Computed values

gallium aluminum telluride (Ga<sub>2</sub>AlTe<sub>3</sub>) (C2/m) / DFT-r2SCAN / bulk modulus: 15 GPa
cobalt rhodium platinum arsenide (Co<sub>23</sub>Rh<sub>24</sub>PtAs<sub>24</sub>) (Pm) / DFT-r2SCAN (remark: the magnetic order is undecided) / magnetic moment: 0.3 μB per atom
LaAu<sub>3</sub> intermetallic (P6<sub>3</sub>/mmc) / DFT-r2SCAN / magnetic moment: 0.0 μB per atom
Co<sub>4</sub>Ni<sub>3</sub> intermetallic (P6<sub>3</sub>/m), C<sub>i</sub> defect / DFT-r2SCAN / binding energy of one added C atom: -1.40 eV / volume that one added C atom takes up: 7.8 Å³ / change of the cell's net moment with one C atom added: -1.04 μB